Calculated properties

Task: estimate the GGA-PBE result for ordered Hf<sub>0.5</sub>Zr<sub>0.5</sub>O<sub>2</sub> [Cmmm, orthorhombic] (-1.5% biaxial strain in the (001) plane).
Answer: volume 12.7 Å³ per atom

Q: What does GGA-PBEsol give for GeSiCSn [Pm, monoclinic] (-0.5% biaxial strain in the (010) plane)?
A: The volume is 18.0 Å³ per atom.

Task: estimate the GGA-PBEsol result for W<sub>2</sub>MoO<sub>9</sub> [P-3m1, trigonal].
Answer: volume 13.7 Å³ per atom

Task: estimate the WC result for wurtzite aluminum phosphide [P6<sub>3</sub>mc, hexagonal] (-1.2% biaxial strain in the (11-20) plane).
Answer: volume 20.4 Å³ per atom